MACE-MPA-0 (machine-learned potential) predicts that PbSn₅Te₆ (C2/m) (remark: without LO-TO splitting) has a highest-frequency Γ mode without LO–TO splitting of 114 cm-1.
hybrid DFT (HSE06) gives In2SnTe3S2 (P1) a calculated E_g of 1.3 eV.
MS0 predicts that α-YAl₃ has a mean atomic volume of 20 Å³/atom.
SG4 predicts that NiSn₂ (I4/mcm) has a density of states within about 0.4 eV of the Fermi energy of 0.456 states/eV per atom.
CHGNet 0.3.0 (machine-learned potential) gives ScAlN₂ (R3m) (-2% biaxial strain in the (11-20) plane) a strain energy E_s of 6.886 meV atom⁻¹ and a ⟨σ_∥⟩ (tension positive) of -4.274 GPa.
PBEsol+SOC predicts that FeCo₂PtN (P4/mmm) has a density of states within about 0.2 eV of the Fermi energy of 0.869 states/eV per atom, a largest atomic spin magnetic moment of 2.656 μ_B and a highest atom-resolved orbital moment m_L in absolute value of 0.131 μ_B.
HSEsol gives AlNbMo₄ (P3̄m1) a bulk modulus K of 238 GPa.
RPA@r2SCAN predicts that RbLaSSe (R3m) has a ΔE_f of -2.1 eV/atom.
MACE-MPA-0 (machine-learned potential) gives Ta3N2S (P63/mmc) a ΔE_f of -1.0 eV/atom.
DFT (r2SCAN) gives RuPt (Pmma) (on the lattice of RuRh) a mean nearest-neighbour distance of 2.629 Å and a ⟨d_NN⟩ (Pt site, 12-fold coordination) of 2.682 Å.
EAM (force field) gives AgCu (R3̄m) a shear modulus (VRH average) of 34.32 GPa, an E_VRH of 93.59 GPa, a c11 of 175.0 GPa, a c12 of 88.95 GPa, a c13 of 80.73 GPa and a c33 of 179.3 GPa.
DFT (PBEsol) gives PbMgZn₂Se₂Te₂ (Cm) a ΔE_f of -0.6 eV/atom.
DFT (PBEsol) gives RuAu₃ (Pm3̄m) (on the lattice of RuPt3) a density of states within about 0.2 eV of the Fermi energy of 1.236 states/eV per atom, a Fermi velocity averaged over the Fermi surface of 2.728 10⁵ m/s, a directionally averaged bare plasma frequency of 4.572 eV and a (ρλ)_avg over directions of 8.806 10⁻¹⁶ Ω m².
DFT (r2SCAN) gives BaCuGe (P-6m2) a resistivity ρ at 300 K of 36 μΩ-cm.
r2SCAN+D3(BJ) gives Sn₃Pt₂S₈Se₂ (P3m1) (-1% uniaxial strain along [11-20]) a unit cell dimension a of 3.641 Å, a c-axis lattice parameter of 28.62 Å, a density of 5.903 g/cc, a mean nearest-neighbour distance of 2.509 Å, a smallest first-neighbour distance of platinum of 2.404 Å and a d_max from Pt to its first coordination shell of 2.487 Å.
DFT (r2SCAN) predicts that Sc₃NiCu₂ (Cmmm) has a d_max from Cu to its first coordination shell of 2.823 Å.
r2SCAN+rVV10 gives PdAl₂ (Fm3̄m) (remark: doubtful) a density of states within about 0.4 eV of the Fermi energy of 0.315 states/eV per atom.
rVV10 predicts that GaGeTe (C2/m) (+2.25% uniaxial strain along [100]) (remark: doubtful: it relaxed to a cell whose proportions differ from the given one's by over 8%) has a mean atomic volume of 30 Å³/atom.
DFT-LDA gives GaSbNP (P3m1) a mean atomic volume of 19 Å³/atom.
PET-OMat-S (machine-learned potential) predicts that Zr2Ta2SiGe (Imma) has a mean atomic volume of 19 Å³/atom.
HSE06+D3 predicts that SiCl₃ (R3̄) (at 8 GPa) has a unit cell dimension a of 5.633 Å, a c-axis lattice parameter of 18.52 Å, a density of 2.631 g/cc, a mean nearest-neighbour distance of 2.003 Å, a smallest first-neighbour distance of silicon of 2.003 Å and a d_max from Si to its first coordination shell of 2.003 Å.
PET-OMat-S (machine-learned potential) predicts that TaNi₄Ga (F4̄3m) has a polycrystalline longitudinal sound velocity of 5.194 km s⁻¹, a transverse acoustic velocity v_T in polycrystalline form of 2.565 km s⁻¹ and a Debye characteristic temperature from elastic data of 370.0 K.
HISS gives A15 Mo3Sn (Pm-3n) (-2% biaxial strain in the (001) plane) a lowest zone-center optical phonon frequency (negative if imaginary) of 110.2 cm-1.
HSE12s predicts that Ag3TiF7 (R3m) (+2% uniaxial strain along [11-20], other dimensions held) has a calculated smallest direct gap of 3.925 eV.
DFT (PBEsol) predicts that ZrPbO4 (I41/a) has a bulk modulus K of 171 GPa.
PET-OMat-S (machine-learned potential) predicts that Zr₄PdAu (P4/mmm) has a c44 of 61.71 GPa, an isotropic Poisson ratio (VRH) of 0.346, a polycrystalline longitudinal sound velocity of 4.323 km s⁻¹, a transverse acoustic velocity v_T in polycrystalline form of 2.100 km s⁻¹ and a Debye characteristic temperature from elastic data of 255.6 K.
DFT-LDA predicts that PdAuSn₂ (P3̄m1) has a ΔE_f of -0.4 eV/atom.
PBEsol+SOC gives PtCu₂Al (P4/mmm) (on the lattice of NiCu2Al) a calculated E_g of 0.0 eV.
SCAN+rVV10 gives BeLi₂Br₄ (I4̄2m) a calculated smallest direct gap of 5.851 eV.
hybrid DFT (HSE06) gives BaPtP₂ (P2/m) a ΔE_f of -1.1 eV/atom.
DFT (r2SCAN) gives Ga₂AlPAs₂ (P3m1) (+0.75% biaxial strain in the (0001) plane) a lowest zone-center optical phonon frequency (negative if imaginary) of 61.28 cm-1, a mean κ_lat (T = 300 K) of 35.66 W/(m·K), a κ_lat ⊥ c at 300 K of 39.56 W/(m·K), a c-axis phonon thermal conductivity κ_ph at T = 300 K of 27.85 W/(m·K) and an average κ_L at 300 K (isotopically pure) of 36.34 W/(m·K).
hybrid DFT (HSE06) gives ZnHg₃Te₄ (R3m) a calculated E_g of 0.3 eV.